## KBC [P6_3/mmc]
LAK results
average electron effective mass: 0.32 mₑ